PBE predicts that a (11-20) slab of gold indium tin antimonide (Au2InSnSb2) (R3m, #160) (7.3 Å thick) has an average nearest-neighbour interatomic distance of 2.847 Å, a vertical distance between the film's topmost and bottommost nuclei of 5.389 Å and a minimum nearest-neighbour distance of 2.778 Å.

PBE gives a (100) slab of lanthanum rhodium germanide (LaRhGe3) (I4mm, #107) (8.9 Å thick) an average nearest-neighbour interatomic distance of 2.599 Å, a vertical distance between the film's topmost and bottommost nuclei of 6.947 Å and a minimum nearest-neighbour distance of 2.383 Å.